Simulation summary

Within HSE06, LaNiAgSi2 in P4/nmm is found to have a mean density of states in a window of roughly ±0.4 eV centred on E_F of 0.281 states/eV per atom. Within r2SCAN, a (1 0 0)-oriented PbZrO3 surface in P2_1/c (slab thickness = 13.9 Å) is found to have a conduction band minimum below the vacuum level of 2.10 eV. Sc2C in P-3m1 was studied in rSCAN, where its mean density of states in a window of roughly ±0.4 eV centred on E_F equals 0.751 states/eV per atom. Ca4Ag4Te4I3Cl in Cm was studied in SevenNet-l3i5+D3(BJ) (machine-learned potential), where its maximum zone-centre vibrational frequency of the computational cell equals 200.2 1/cm.